We ran DFT (r2SCAN) on Sr3Pd4Al2 (space group C2/m) and found that its DOS at the Fermi level is 0.45 per eV per atom.

When MgPtAuZn (space group F-43m) is calculated with DFT (r2SCAN), the DOS at the Fermi level is 0.29 per eV per atom.

When NiPtSe4 (space group P2/m) is calculated with r2SCAN+rVV10, the DOS at the Fermi level is 0.32 per eV per atom.

When Nb4Fe5Zn (space group P4/mmm) is calculated with DFT (r2SCAN), the DOS at the Fermi level is 0.54 per eV per atom.

We ran DFT (r2SCAN) on La2Rh4PtSb3 (space group P-4m2) and found that its DOS at the Fermi level is 0.54 per eV per atom.

When La2Rh3InGe4 (space group P-4m2) is calculated with DFT (r2SCAN), the DOS at the Fermi level is 0.51 per eV per atom.

We ran DFT (r2SCAN) on Nb14RhSn (space group Cmmm) and found that its DOS at the Fermi level is 0.92 per eV per atom.

When Ta3Mn4Ga (space group P4/mmm) is calculated with DFT (r2SCAN), the DOS at the Fermi level is 0.32 per eV per atom.

We ran DFT (r2SCAN) on Nb6CrRu (space group I4/mmm) and found that its DOS at the Fermi level is 0.62 per eV per atom.

When Sr2Au3InGa4 (space group P-4m2) is calculated with DFT (r2SCAN), the DOS at the Fermi level is 0.39 per eV per atom.

When Zr3Mn (space group P4/mmm) is calculated with DFT (r2SCAN), the DOS at the Fermi level is 0.99 per eV per atom.

We ran DFT (r2SCAN) on Hf3FeB7 (space group Cmcm) and found that its DOS at the Fermi level is 0.27 per eV per atom.

When La2Ni3Cu (space group Fmmm) is calculated with DFT (r2SCAN), the DOS at the Fermi level is 0.51 per eV per atom.

When Ba3ZnO (space group Pm-3m) is calculated with r2SCAN+rVV10, the DOS at the Fermi level is 0.53 per eV per atom.

We ran DFT (r2SCAN) on TiTa3 (space group P4/mmm) and found that its DOS at the Fermi level is 1.32 per eV per atom.

When La6IrZn5 (space group Cmmm) is calculated with DFT (r2SCAN), the DOS at the Fermi level is 0.75 per eV per atom.

We ran DFT (r2SCAN) on LaCuSi (space group Immm) and found that its DOS at the Fermi level is 0.32 per eV per atom.

When AgAu3Al2 (space group C2/m) is calculated with DFT (r2SCAN), the DOS at the Fermi level is 0.27 per eV per atom.

When Tl3Pu2HfS6 (space group C2/m) is calculated with r2SCAN+rVV10, the DOS at the Fermi level is 0.50 per eV per atom.

We ran DFT (r2SCAN) on Ta3PtN (space group P21/m) and found that its DOS at the Fermi level is 0.54 per eV per atom.

When Ni12AlSb3 (space group P4/mmm) is calculated with DFT (r2SCAN), the DOS at the Fermi level is 0.54 per eV per atom.

We ran DFT (r2SCAN) on Y6RuGa2 (space group P-62m) and found that its DOS at the Fermi level is 1.03 per eV per atom.

When LaPt2Al5 (space group Immm) is calculated with DFT (r2SCAN), the DOS at the Fermi level is 0.26 per eV per atom.

We ran r2SCAN+rVV10 on Sr2Pd4AgBi3 (space group P-4m2) and found that its DOS at the Fermi level is 0.44 per eV per atom.